Relaxed structures from a DFT study of the aqueous cleavage of the In-O bond of [In(OH)3-OSi(OH)3]⁻ (a cluster model of a silicate of In) by H2O2 (keeping its O-O bond); 3 further explicit waters

They can include metastable forms and fragments. Learned potentials proposed many of the starting structures.

An intermediate (14 H, 1 In, 12 O and 1 Si atoms, charge -1, singlet), relaxed in B3LYP-D4 in a continuum of water:
28
pbc="F F F"
O -2.038 -1.843 -0.875
Si -0.441 -1.969 -1.251
O -0.065 -3.581 -1.347
O -0.149 -1.473 -2.795
O 0.454 -1.158 -0.185
In -0.187 0.54 1.002
O -0.009 -0.418 2.882
O 1.965 1.336 1.04
O -0.481 1.875 -0.604
O -2.314 -0.076 1.04
O -2.556 -0.873 2.248
O -0.617 2.409 2.396
O 0.795 1.093 -2.748
O 2.743 -0.078 -1.084
H -2.236 -1.179 -0.138
H -0.332 -4.131 -0.597
H 0.166 -0.539 -2.882
H 0.529 -1.217 2.775
H 2.445 1.064 1.839
H -1.429 1.951 -0.787
H 2.431 0.892 0.272
H -1.655 -0.855 2.681
H -1.117 2.168 3.193
H -1.166 3.071 1.942
H 0.676 1.73 -3.467
H 0.277 1.454 -1.955
H 1.973 -0.637 -0.787
H 2.338 0.441 -1.81

An intermediate (14 H, 1 In, 12 O and 1 Si atoms, charge -1, singlet), relaxed in B3LYP-D4 in a continuum of water:
28
pbc="F F F"
O -0.247 -3.32 0.317
Si 0.861 -2.554 1.235
O 2.136 -3.578 1.307
O 0.362 -2.154 2.731
O 1.215 -1.103 0.509
In -0.731 0.441 0.242
O -0.879 0.073 2.335
O -1.654 -1.315 -0.549
O 0.952 1.971 0.783
O 0.076 0.825 -1.76
O 0.767 2.107 -1.848
O 2.032 -0.889 -1.989
O -2.227 1.937 0.061
O -1.401 3.668 -1.713
H -0.897 -2.639 -0.072
H 2.851 -3.381 1.929
H -0.167 -1.28 2.71
H -1.816 0.019 2.574
H -2.59 -1.328 -0.298
H 1.733 1.509 1.128
H 1.275 -0.224 -2.036
H 1.179 2.233 -0.147
H 1.761 -1.632 -2.55
H 1.609 -1.13 -0.413
H -2.411 2.33 0.927
H 0.005 2.75 -1.919
H -2.002 3.626 -2.471
H -1.791 3.039 -1.022

An intermediate (14 H, 1 In, 12 O and 1 Si atoms, charge -1, singlet), relaxed in B3LYP-D4 in a continuum of water:
28
pbc="F F F"
O 0.168 -3.191 0.39
Si 0.607 -1.975 1.41
O 1.927 -2.636 2.163
O -0.547 -1.707 2.554
O 0.925 -0.612 0.612
In -0.436 1.064 0.376
O -1.464 0.739 2.208
O -1.802 0.084 -0.895
O 1.045 2.51 0.827
O 0.561 1.554 -1.858
O 1.633 2.506 -1.669
O 1.682 -0.823 -1.942
O -0.816 -2.113 -1.919
O -1.678 3.027 -0.103
H -0.235 -2.896 -0.465
H 2.243 -2.182 2.957
H -0.945 -0.781 2.524
H -1.146 1.357 2.883
H -2.599 -0.125 -0.386
H 1.733 2.087 1.363
H 1.047 0.686 -2.033
H 1.571 2.626 -0.658
H 0.924 -1.369 -2.238
H 1.545 -0.811 -0.953
H -1.257 -1.276 -1.556
H -1.472 -2.547 -2.483
H -1.115 3.819 -0.13
H -2.098 2.985 -0.978

The products' complex (14 H, 1 In, 12 O and 1 Si atoms, charge -1, singlet), relaxed in B3LYP-D4 in a continuum of water:
28
pbc="F F F"
O 3.761 -2.998 0.373
Si 2.441 -2.018 0.356
O 2.227 -1.595 1.919
O 1.159 -2.854 -0.223
O 2.768 -0.723 -0.593
In -0.952 0.437 0.505
O 0.103 -0.154 2.259
O -1.095 -1.556 -0.158
O -0.917 2.541 0.812
O 0.715 0.845 -0.938
O 1.164 2.227 -0.784
O -2.986 0.235 1.666
O -0.671 0.842 -3.176
O -2.487 0.946 -1.2
H 4.107 -3.306 -0.477
H 1.406 -1.019 2.096
H 0.266 -2.366 -0.232
H 0.316 0.633 2.783
H -1.547 -1.591 -1.014
H -0.667 2.728 1.729
H -3.374 1.104 1.863
H 0.462 2.583 -0.162
H -2.855 -0.184 2.534
H 1.997 -0.087 -0.749
H -0.496 1.659 -3.667
H -0.036 0.854 -2.396
H -1.955 0.982 -2.042
H -2.853 1.837 -1.084

The reactants' complex (14 H, 1 In, 12 O and 1 Si atoms, charge -1, singlet), relaxed in B3LYP-D4 in a continuum of water:
28
pbc="F F F"
O -1.21 2.54 -0.214
Si -0.054 2.191 0.908
O -0.675 2.191 2.431
O 0.995 3.469 0.975
O 0.663 0.795 0.541
In -0.197 -0.896 -0.514
O -1.851 0.212 -1.252
O -1.247 -1.824 1.084
O 1.604 -2.035 -0.464
O 3.23 0.67 0.042
O 3.255 -0.195 -1.12
O -1.879 -0.157 3.009
O 0.854 0.02 -2.437
O -0.867 -2.555 -2.085
H -1.552 1.706 -0.669
H -1.14 1.349 2.685
H 1.399 3.747 0.14
H -2.667 -0.133 -0.86
H -0.726 -2.557 1.443
H 1.727 -2.399 0.425
H 2.241 0.772 0.234
H 2.718 -1.015 -0.807
H -2.846 -0.097 3.004
H -1.647 -0.81 2.271
H 1.789 0.163 -2.151
H 0.501 0.902 -2.636
H -0.584 -3.444 -1.815
H -1.834 -2.61 -2.17
